{"formula": "FeCo4Ni2Pd", "sg": "#6", "xc": "BEEF-vdW", "remark": "doubtful: it includes the strain energy of another functional's geometry", "energy relative to the composition-weighted average of FeCo4Pd3 and FeCo4Ni3 in their Pm forms [meV/atom]": 10.49}